- monoclinic ordered In₀.₅Ga₀.₁₂₅Al₀.₃₇₅P (space group Pm), V_{In}[0] (site 4 of 4), 32-atom cell: GGA-PBEsol calculated widest gap near the Fermi level 0.946 eV, calculated gap between filled and empty levels 0.000 eV
- hexagonal Co₄NiCu (space group P6̄), V_{Cu}[0], 36-atom cell, from the pure elements: mBEEF (remark: doubtful: it includes the strain energy of another functional's geometry) formation energy 1.2 eV
- rhombohedral ordered InSe₀.₁₂₅S₀.₈₇₅ (space group R3m): evGW0@PBEsol calculated band gap 1.7 eV
- tetragonal Ti₃Rh₄Pd (space group P4/mmm): LDA (remark: doubtful: the average over energy may be far from the value at the Fermi level itself, and can even change the other way) density of states within about 0.4 eV of the Fermi level 0.674 states/eV per atom